Simulation summary

compound, space group, system, method, remark, result
wurtzite aluminum nitride, -, "complex formed by H at an interstitial site and Ca incorporated on the Al sublattice, charge +1, spin 1/2, about C1 symmetry, nucleus: N with 3 Al at 1.90 to 1.94 Å and 1 Ca at 2.24 Å, with the most spin", r2SCAN on HSE06 geometries, -, ¹⁴N quadrupole coupling constant e²qQ/h 4.76 MHz; atomic spin population (Voronoi partitioning) 0.698 electrons
a single Sb adatom at a B step (with a triangular microfacet) of Hf(0001), -, -, transition-state theory on PBEsol, the same calculation in r2SCAN+rVV10 missed its lab check on barriers, terrace hopping rate per path at 25 °C 3.9e+10 s⁻¹; terrace hopping rate per path at 100 °C 8.4e+10 s⁻¹
As2Se3 in non-crystalline form, -, "reaction As-Se + HF → As-F + H-Se of one molecule with one As-Se bond, at one 2.49 Å bond picked for a low transition state, with the attacked As bonded to 3 Se, and the leaving Se to 2 As at an angle of 90° to the bond, in the product", r2SCAN+rVV10, a learned potential made the glass, interatomic distance from the attacked As center to the leaving-group Se 4.08 Å; r(As_attacked–F_molecule) 1.81 Å; interatomic distance between the reacting molecule's F and the migrating H 2.75 Å; distance between the leaving Se and the transferred H 1.48 Å
gaseous Ni(CO)3(N2), -, name: tricarbonyl(dinitrogen)nickel, G0W0@ωB97X-D3(BJ)//ωB97X-D3(BJ), not checked against measurements, "IE of occupied level 1, numbered from the top with degenerate levels merged 8.2 eV; IE of occupied level 2, numbered from the top with degenerate levels merged 8.2 eV; IE of occupied level 3, numbered from the top with degenerate levels merged 9.1 eV; IE of occupied level 4, numbered from the top with degenerate levels merged 14.8 eV; IE of occupied level 5, numbered from the top with degenerate levels merged 15.8 eV; IE of occupied level 6, numbered from the top with degenerate levels merged 16.1 eV"
MoP, P-6m2, "Ir on P's site, rich limits set by the pure elements or spontaneous vacancies, ignoring other compounds", DFT (r2SCAN), not checked against measurements, "Ir impurity formation energy in the Mo-rich limit, referenced to bulk Ir 2.59 eV; Ir impurity formation energy in the P-rich limit, referenced to bulk Ir 4.01 eV"
reaction CHCCCHCHO* + O* → CHCCCHCO* + OH* on the Rh(100) surface, -, -, r2SCAN+rVV10//rev-vdW-DF2, not checked against measurements, "reaction energy relative to isolated adsorbed species, without coadsorbate interactions -0.48 eV"
low-density a-InGaZnO4 (ρ = 5.53 g/cm³), -, "O atom (neighbours Ga at 1.84 Å (which has 4 O), Zn at 2.04 Å (5 O), In at 2.15 Å (5 O), In at 2.50 Å (5 O); 2.38 Å from the defect) at an O vacancy with one H 4.3 Å away (charge +1; as H on metal; the missing O was bonded to 3 Ga and 1 Zn; the metals nearest to the vacant site are Ga at 2.1 Å, Zn at 2.2 Å, Ga at 2.4 Å, Ga at 2.5 Å and Ga at 3.1 Å)", HSE06 on r2SCAN geometries, such values missed their lab check; a learned potential made the glass; the structure isn't a minimum in HSE06, nuclear quadrupole coupling constant C_Q of ¹⁷O 3.76 MHz; ηQ 0.70
clean (111) surface of bixbyite In2O3, -, "ligand transfer O* + MoF6 → O-MoF5* + F*, which hands F to a top In atom (originally bonded to 5 O), 1.78 nm² cell", r2SCAN+rVV10, not checked against measurements; a higher saddle may lie on the way; the ligand ends on another atom, "Ea from the adsorbed state 0.22 eV; transition-state energy relative to the separated reactants -1.72 eV; Ea,rev 0.50 eV; largest cumulative energy rise between any state and a later one on the reaction pathway 0.22 eV"